First-principles data

With DD-PBE0 on HSE06 geometries, we obtain for tungsten at the hafnium position in o-HfO2 (space group Pca21) (charge 0, spin 1, about C1 symmetry, nucleus: Hf with 7 O at 2.04 to 2.24 Å, 3.43 Å from the atom with the most spin) (remark: hardly checked against measurements for such a metal; the electron may be partly the host's own; the isotropic part lacks core polarization) a Hf-177 isotropic HFCC of 10.9 MHz and a ¹⁷⁷Hf anisotropic hyperfine parameter b (A∥ = a + 2b) of 0.28 MHz. With PBEsol on HSE06 geometries, we obtain for iron at the hafnium position in ordered Hf0.5Zr0.5O2 (space group Pc) (polar orthorhombic phase, Hf and Zr in alternate (001) planes, charge +1, spin 5/2, about C1 symmetry, nucleus: Hf with 7 O at 2.02 to 2.29 Å, 4.07 Å from the atom with the most spin) (remark: hardly checked against measurements for such a metal; a lower, rearranged state exists; not a gapped ground state in this method; the isotropic part lacks core polarization) a Hf-177 isotropic HFCC of -2.12 MHz and a ¹⁷⁷Hf anisotropic hyperfine parameter b (A∥ = a + 2b) of -0.02 MHz. With PBEsol on HSE06 geometries, we obtain for the phosphorus-boron pair (P_Si–B_Si) in zircon-type HfSiO4 (charge +1, spin 1/2, about Cs symmetry, nucleus: Hf with 8 O at 2.07 to 2.34 Å, 3.91 Å from the atom with the most spin) (remark: the isotropic part lacks core polarization) a Hf-177 isotropic HFCC of -3.95 MHz and a ¹⁷⁷Hf anisotropic hyperfine parameter b (A∥ = a + 2b) of 0.19 MHz.